First-principles data

CuGaTi₂O₆ (P4/mmm, No. 123)
functional: DFT-PBE
DOS(EF): 0.622 states/eV per atom
spin polarisation near the Fermi level: -39.17 %
maximum local spin moment: 0.102 Bohr magnetons

TiO2-II (Pbcn), -1% uniaxial strain along [010]
functional: DFT-PBEsol
maximum first-shell O–neighbour separation r_max: 2.074 Å
average transverse strain: 0.311 %